* C10H10Cl2CdN6O2 (space group P-1), at 2 GPa: r²SCAN+D3(BJ) lowest zone-centre optic mode frequency (negative when imaginary) 29.66 cm-1
* rhombohedral Ni2Co2PtSi10 (space group R3m): MACE-MPA-0 (machine-learned potential) lowest zone-centre optic mode frequency (negative when imaginary) 35.21 cm-1
* monoclinic NbPb2N3 (space group C2/c): PET-MAD-S 1.6 (machine-learned potential) lowest zone-centre optic mode frequency (negative when imaginary) 33.37 cm-1
* rhombohedral LuScO3 (space group R-3c): DFT-PBEsol lowest zone-centre optic mode frequency (negative when imaginary) -250.3 cm-1
* tetragonal Ca3GeSe4 (space group P4/mmm): MACE-MPA-0 (machine-learned potential) lowest zone-centre optic mode frequency (negative when imaginary) -106.3 cm-1
* trigonal In2TiZr3C2 (space group P3m1): DFT-PBEsol lowest zone-centre optic mode frequency (negative when imaginary) 64.94 cm-1
* Sn4GeSi3 (space group Cm): SevenNet-0 (machine-learned potential) lowest zone-centre optic mode frequency (negative when imaginary) 35.01 cm-1
* MgMnPt2N (space group P4/mmm): MACE-MPA-0 (machine-learned potential) (remark: not the ground state) lowest zone-centre optic mode frequency (negative when imaginary) -54.35 cm-1
* tetragonal Pb2OPo (space group P4/nmm): BEEF-vdW lowest zone-centre optic mode frequency (negative when imaginary) -79.00 cm-1
* trigonal AlZnNi4Ti2 (space group P-3m1): SevenNet-0 (machine-learned potential) lowest zone-centre optic mode frequency (negative when imaginary) 63.06 cm-1
* hexagonal Ir6CrTi (space group P-6m2): SevenNet-0 (machine-learned potential) lowest zone-centre optic mode frequency (negative when imaginary) 47.05 cm-1
* LaNi12B6 (space group R-3m): SevenNet-0 (machine-learned potential) lowest zone-centre optic mode frequency (negative when imaginary) 86.99 cm-1